- a-In–Ga–Zn–O with cation ratio In:Ga:Zn = 1:4:1, H atom (neighbours Ga at 1.57 Å (which has 4 O); nearest O at 2.47 and 2.63 Å) at an O vacancy holding one H (charge 0; as H on metal; the missing O was bonded to 2 Ga; nearest metals Ga at 1.8 Å, Ga at 2.5 Å, Zn at 2.7 Å, Ga at 2.8 Å and Zn at 3.0 Å): DFT (r2SCAN) (remark: a learned potential made the glass; this form is never the stable one in HSE06) l = 0 component of the spin population in the atom's PAW augmentation sphere 0.002 electrons
- Si–O bond cleavage in Si(OH)3-OSiH3 (SiO2 cluster model) by acetic acid in aqueous solution, with 3 extra explicit water molecules and 1 M etchant, via an associative route: r2SCAN-D4/SMD//B3LYP-D4 (remark: this method missed its lab check) complexation free energy at 25 °C (reactant complex minus separated reactants) 9.9 kJ mol⁻¹, G_rel of the 1st TS (forming Si–O bond, 25 °C, zero at separated reactants) 67.1 kJ mol⁻¹, ΔGIM relative to the sum of the isolated reactants (adduct intermediate, T = 25 °C) 61.5 kJ mol⁻¹, Gibbs free energy change from the separated reactants to the product complex at 25 °C 45.3 kJ mol⁻¹